We ran LAK on r²SCAN geometries on an O atom (bonded to 2 In, 1 Ga and 1 Zn; 2.97 Å from the defect) at an O vacancy holding one H (charge -1; as H on metal; the missing O was bonded to 3 In and 1 Zn; nearest metals Zn at 1.7 Å, In at 2.0 Å, In at 2.3 Å, In at 2.3 Å and Zn at 3.0 Å) in InGaZnO4 in the amorphous phase (remark: such values missed their lab check; a learned potential made the glass; it may ionize in a larger cell; metals trap two of the electrons, and in HSE06 such forms are almost never as stable as charge +1) and found that its quadrupole coupling C_Q of ¹⁷O is 1.59 MHz.